DFT results

Within HISS, the Hf_Si–F_i complex in alpha-quartz silica (net spin 0 μB at charge +1 and 1 μB at charge 0, in a metastable form at charge 0) (remark: it has rearranged away from the named sites; the same atoms are lower as another defect; this method missed its lab check) is found to have a transition level ε(+/0) measured from the VBM of 1.47 eV and a transition level ε(+/0) measured down from the CBM of 7.50 eV. Within r2SCAN+rVV10, the band of the rock of CH2 bonded to C and Si (mixed with the rock of CH3 bonded to C; rock of CH2 bonded to two C; the higher in wavenumber of 2 such; one mode per cell) at the reacting site after the step O-H* + Si(nPr)Cl3 → O-Si(nPr)Cl2* + HCl on OH-covered monoclinic HfO2(-111) (2.3 terminal OH nm⁻², 2.3 bridging OH nm⁻²) (1.3 nm² cell) (remark: not checked against measurements; the product may have lower forms) is found to have an infrared intensity per cell for polarization perpendicular to the surface of 3.4 km/mol.